| Crystal | Case | Method | Remark | Result |
|---|---|---|---|---|
| ferroelectric lithium niobate | Fe_i | HSE06 | a lower state may be missing; a less sure level; less sure for a partly filled d or f shell; a charge may not be stable; the host's gap is unsure; the guest may have taken a host atom's site; this method missed its lab check | ε(5+/4+) − E_v 0.89 eV; E_c − ε(5+/4+) 4.24 eV; ε(4+/3+) − E_v 0.92 eV; E_c − ε(4+/3+) 4.21 eV |
| reaction Ir(cod)(Cp)* → Ir(cyclo[CCH2CH2CHCHCH2CH2CH])(Cp)* + H* on Ir(111) precovered with 5.6 CO per nm² | 1.61 nm² cell, cod: 1,5-cyclooctadiene | rev-vdW-DF2 | this method missed its lab check on clean surfaces' barriers | intrinsic activation energy of the surface step, from the adsorbed reactant 0.78 eV; TS energy shift, covered minus clean surface, gas-referenced 0.51 eV |
| borosilicate glass with 4 B per 15 Si and one extra Mg atom | charge +1, Fermi level at mid-gap, mean over cells' lowest sites | r2SCAN+rVV10 on r2SCAN geometries | not checked against measurements; the glass is a bond-switching model | solution energy relative to bulk Mg 0.51 eV; solution energy relative to a free Mg atom -1.30 eV |
| splitting of the Si–Cl bond in Si(SiH3)3–Cl (a cluster mimicking Si after halogen-based etching) on reaction with HF under aqueous conditions | 2 further explicit waters, etchant at 1 mol/L, associative path | DLPNO-CCSD(T)/CBS//B3LYP-D4 plus ωB97M-V/SMD solvation | this method missed its lab check; the change with temperature is unreliable | log10 of the pseudo-first-order Eyring rate constant per bond in s⁻¹ at 80 °C and 1 mol/L etchant 0.1 |